First-principles data

Within GGA-PBEsol, Ag₂CuAl (space group Pmm2) (remark: without LO-TO splitting) is found to have an ω_max(Γ) of 272 cm-1.
ordered Mg₀.₅Cd₀.₅SnO₃ (space group R3) was studied in SevenNet-l3i5+D3(BJ) (machine-learned potential) (remark: without LO-TO splitting), where its ω_max(Γ) equals 615 cm-1.